At the rev-vdW-DF2//r2SCAN+rVV10 level, the reaction Mo(NMe2)4 → C8H23MoN4* + H* (by C-H scission; Mo(NMe2)4 = tetrakis(dimethylamido)molybdenum) on pristine Cu(111) (0.88 nm² cell) (remark: not checked against measurements) shows a reaction energy before product desorption, relative to the separated reactants, with the surface annealed of -0.77 eV.

At the ωB97M-V//r2SCAN+rVV10 level, an inhibitor layer of ethanol (bound by EtOH + OH* → C2H5O* + H2O) on amorphous SiO2 surface bearing 4.1 OH groups per nm² (1.45 nm² cell) (remark: r2SCAN+rVV10 missed its lab check on layers' densities and losses; one patch of a glass that a learned potential made; the slab has a lower form; this layer may not form) shows a saturation uptake per unit area, until sites run out or further molecules gain over 0.5 eV less than the first of 3.4 molecules per nm².

According to PBEsol ΔSCF on HSE06 geometries, a Hf atom (bonded to 7 O at 2.10 to 2.31 Å; 3.0 Å into the amorphous Hf0.5Zr0.5O2 from the interface) in a stack of Hf0.5Zr0.5O2 on SiO2 (both amorphous) (remark: atoms' shifts narrowly missed their lab check; one small model of the interface; the frozen core made Hf's shifts 21% too large in test molecules) has a hafnium 4f binding energy minus its average over the interior of the amorphous Hf0.5Zr0.5O2 layer of 0.25 eV, a ΔEB(Hf 4f, initial state) relative to the amorphous Hf0.5Zr0.5O2 interior mean of 0.24 eV and a final-state (relaxation) component of the Hf 4f chemical shift referenced to the mean peak position inside the amorphous Hf0.5Zr0.5O2 of 0.01 eV.

At the B2GP-PLYP-D3(BJ)//ωB97X-D3(BJ) level, gaseous SiCl3(OSiMe3) (name: trichloro(trimethylsiloxy)silane) (remark: not checked against measurements) shows an IE_v of 10.64 eV, an adiabatic ionisation potential (AIP) of 9.57 eV, an EA (adiabatic) of 0.30 eV and a VDE (anion) of 2.61 eV.

At the HSE06 level, a sodium substitutional on gallium (Na_Ga) in zinc-blende GaP shows a ZPL position for electron capture by a center of charge -1 of 1.43 eV, a structural relaxation energy after a defect of charge -1 captures an electron of 0.22 eV, an average vibrational quantum for electron capture by a centre of charge -1 of 27 meV, a Huang–Rhys factor (lower bound) for electron capture in the -1 charge state of 8.2, a classical activation energy for non-radiative electron capture by a centre of charge -1 of 1.65 eV and an emission peak energy for radiative electron capture in charge state -1 of 1.21 eV.

According to RPBE ΔSCF on r2SCAN+rVV10 geometries, an Al atom (in C3H10AlN; bonded to H and N, and to Ni and Si of the surface) of reacted AlH3(NMe3) (split into C3H11AlN (on Ni and Si) and H (on Si)) on bare, unpassivated NiSi(010) (space group No. 62, Pnma setting, b shortest) (coverage 0.89 per nm²) (remark: its lab check passed, but had no case like this; the thin slab distorts; the surface is metastable, as it has a lower form; its calibration, in a metal, may not carry over; other products may be lower) has an Al 2p3/2 core-level binding energy relative to EF (calibrated against one experimental peak) of 73.58 eV.

At the PBEsol on HSE06 geometries level, the titanium–vacancy complex (Ti_Si–V_N) in β-Si3N4 (charge -2, spin 1/2, on the N site with 3 Si at a mean 1.74 Å, about Cs symmetry, nucleus: Si with 4 N at 1.68 to 1.75 Å, 3.29 Å from the atom with the most spin) (remark: the isotropic part lacks core polarization) shows a ²⁹Si isotropic hyperfine coupling constant of -34.1 MHz and a b(²⁹Si) (A∥ = a + 2b) of -1.60 MHz.

According to rev-vdW-DF2, the surface reaction BN(C(CH3)(NCH3))(CH3)(ads) → Me-amd(ads) + B(ads) on Ru(10-11) (Me-amd: N,N'-dimethylacetamidinate) has a transition-state B–N bond length for the bond being broken of 2.10 Å, an imaginary frequency of the transition state (magnitude, rigid slab) of 269 cm⁻¹, a net adsorbate charge at the transition state from Bader analysis of -0.32 e and a zero-point energy correction to the forward activation energy of -0.06 eV.

According to binary-encounter-Bethe (BEB) theory on Hartree-Fock orbitals with an ωB97M-V threshold, gaseous CFBrI (name: bromofluoroiodomethyl radical) (remark: not checked against measurements) has a total electron-impact ionization cross section at the peak of 11.0 Å² and an incident electron energy at maximum ionization cross section of 68 eV.

According to HSE06, the phosphorus–nitrogen complex (P_C–N_i) in 4H-SiC (P63mc, #186) (in its lowest form at each charge) (remark: the pair may not be bound; not checked against measurements) has a lowest eigenvalue of the elastic dipole tensor in charge state +2, with the Fermi level at the VBM (positive for lattice expansion) of 1.6 eV, a P2 (principal elastic dipole components ordered P1 ≤ P2 ≤ P3, positive = expansive), q = +2, EF = E_VBM of 29.1 eV and a most positive principal value of the elastic dipole tensor for charge state +2, Fermi level pinned at the VBM (positive for an expansive defect) of 47.9 eV.

At the LAK on r2SCAN geometries level, an O atom (bonded to 1 Ga and 2 Zn; 3.83 Å from the defect) at an O vacancy holding two H (charge +2; as one H on metal and a hydroxyl; the missing O was bonded to 2 Ga and 1 Zn; nearest metals Ga at 1.4 Å, Zn at 1.9 Å, Ga at 2.3 Å, Zn at 3.6 Å and Zn at 3.6 Å) in amorphous Ga-Zn oxide (Ga:Zn = 1:5) (remark: such values missed their lab check; a learned potential made the glass; includes a lasting rearrangement of the glass) shows a nuclear quadrupole coupling constant C_Q of ¹⁷O of 4.77 MHz.

At the PBEsol on r2SCAN+rVV10 geometries level, a free-standing Hf0.5Zr0.5O2 slab (parent phase: tetragonal P42/nmc, orientation: (100), cation layers: 8) (indexed on a 3.6 × 3.6 × 5.2 Å cell, Hf and Zr in alternate planes, with 1 × (O replaced by NH) on each face per 37 Å² cell) (remark: not checked against measurements; the film left that phase as it relaxed, and what it became depends on the search; sensitive to the arrangement of H) shows a vacuum-level difference ΔE_vac between the two sides (absolute value) of 0.00 eV.